| crystal | symmetry | case | method | remark | conduction-band effective mass [mₑ] | measured |
|---|---|---|---|---|---|---|
| Hf₃Si₃N₈ | Imm2, orthorhombic | external pressure of 8 GPa | DFT-PBEsol | - | 0.71 | - |
| BAl₃N₂P₂ | Pm, monoclinic | - | DFT-PBE | - | 0.37 | - |
| maricite NaMnPO4 | Pnma | -1.5% biaxial strain in the (100) plane, other dimensions held | DFT-r2SCAN | not the ground state | 0.47 | - |
| Mg₂GeTiO₆ | Cc, monoclinic | - | DFT (LDA) | - | 0.52 | - |
| AlCl₃ | R3̄, rhombohedral | fixed FeCl₃ cell | r2SCAN+rVV10 | doubtful | 0.53 | - |
| HgZnS₂ | P2, monoclinic | -2.4% uniaxial deformation along [001] | DFT-PBE | - | 0.13 | - |
| SrSnTi₂O₆ | P4mm, tetragonal | - | PW91 | doubtful | 0.73 | - |
| Ge₃Si₃N₈ | C2, monoclinic | -1% isotropic strain within the (010) plane | DFT-PBEsol | - | 0.39 | - |
| NaLiHgTe₂ | P4̄m2, tetragonal | - | AM05 | - | 0.08 | - |
| Sc₅InN₆ | C2/m, monoclinic | - | DFT-PBEsol | doubtful | 0.43 | - |
| InGaZnO₄ | R3m, rhombohedral | +1% uniaxial deformation along [112̄0], cell otherwise fixed | DFT-PBE | - | 0.17 | unstrained InGaZnO4 (amorphous): electron mass 0.34 m_e |
| WMoSe₄ | P6̄m2, hexagonal | +1% isotropic strain within the (0001) plane | r2SCAN+D3(BJ) | - | 0.72 | - |
| Ge3Hf3N8 | Pm | - | optB88-vdW | doubtful | 0.42 | - |
| tetragonal SrBi₂Ta₂O₉ | - | external pressure of 6 GPa | DFT-PBEsol | - | 0.41 | - |
| SnGeSi₁₀ | Cm, monoclinic | -1% isotropic strain within the (100) plane | GLLB-SC | doubtful | 0.28 | - |
| Cd₂HgZnS₄ | P3m1, trigonal | P3m1 atomic arrangement with 30% mixed pairs | DFT-PBEsol | - | 0.08 | - |
| Na₃RbF₄ | Pm3̄m, cubic | - | MS2 | - | 0.56 | - |
| K₂SbNbO₆ | Fm3̄m, cubic | - | DFT-PBEsol | - | 0.35 | - |
| orthorhombic BaCl₂ | Pnma, orthorhombic | - | DFT-PBE | doubtful: the result may have an error that comes from the set-up or the analysis | 0.55 | - |
| SnSi3O8 | Fmm2 | at 1 GPa | DFT (LDA) | - | 0.88 | - |
| TiBr₂ | - | two-dimensional (2D) nanosheet, uniaxial strain εxx = -1.2%, x ∥ shortest lattice vector | r2SCAN+rVV10 | - | 1.06 | - |
| TiSi₂O₆ | C2, monoclinic | +2% uniaxial deformation along [010] | LAK | doubtful | 6.49 | - |
| Li2TaOF5 | P31 | - | DFT-PBE | doubtful | 7.75 | - |
| GeSiO₄ | Fmmm, orthorhombic | external pressure of 4 GPa | DFT-PBE | - | 0.55 | - |